When a sheet of GaTe is calculated with PBEsol+D3, the valence band maximum below the vacuum level is 5.22 eV.
When a nanosheet of H$_2$CdO$_2$ is calculated with PBEsol+SOC, the valence band maximum below the vacuum level is 4.28 eV.
We ran r²SCAN on a sheet of BP and found that its valence band maximum below the vacuum level is 5.28 eV.
We ran PBE0@PBE on a nanosheet of GeSb$_2$SeTe$_3$ (uniaxial Δa/a$_0$ = +2%, with a the shortest lattice vector) (remark: doubtful) and found that its valence band maximum below the vacuum level is 6.41 eV.
When a nanosheet of Sb$_2$S$_3$ (antimony trisulfide) is calculated with PBE+D4, the valence band maximum below the vacuum level is 5.75 eV.
When a nanosheet of BiSb$_3$S$_6$ (uniaxially strained in-plane by +2%, normal to a shortest lattice vector) is calculated with PBE (remark: doubtful), the valence band maximum below the vacuum level is 5.42 eV.
When a sheet of InSe (+1% biaxial strain in its plane) is calculated with r²SCAN+D4, the valence band maximum below the vacuum level is 6.17 eV.
We ran PBEsol on a nanosheet of In$_4$AlGaS$_6$ (keeping the In$_4$AlGaSe$_6$ lattice) (remark: doubtful) and found that its valence band maximum below the vacuum level is 6.17 eV.
We ran r²SCAN on a nanosheet of CrPCl (uniaxially strained in-plane by +3%, normal to a shortest lattice vector) (remark: doubtful) and found that its valence band maximum below the vacuum level is 6.64 eV.
When a nanosheet of NiBr$_2$ (nickel bromide) (keeping the NiCl$_2$ lattice) is calculated with PBE, the valence band maximum below the vacuum level is 5.55 eV.
When a nanosheet of In$_6$Se$_5$S (uniaxial Δa/a$_0$ = +2%, with a the shortest lattice vector) is calculated with PBE+D4 (remark: doubtful), the valence band maximum below the vacuum level is 5.94 eV.
When a nanosheet of MgPbO$_2$ (biaxial in-plane strain ε = +3%) is calculated with PBEsol (remark: doubtful), the valence band maximum below the vacuum level is 4.65 eV.
We ran r²SCAN on a nanosheet of HfMoS$_4$ (biaxial in-plane strain ε = +2.25%) and found that its valence band maximum below the vacuum level is 6.40 eV.
We ran PBEsol on a sheet of GeSe and found that its valence band maximum below the vacuum level is 4.28 eV.
When a nanosheet of Al$_4$Se$_3$S is calculated with PBEsol, the valence band maximum below the vacuum level is 5.95 eV.
We ran PBEsol on a nanosheet of ScGe$_2$SbS$_5$ (remark: doubtful) and found that its valence band maximum below the vacuum level is 5.32 eV.